First-principles data

According to BLYP, As1 Cu1 Mn1 (No. 129) (remark: not the ground state) has a magnetization M of 0.89 μB/atom.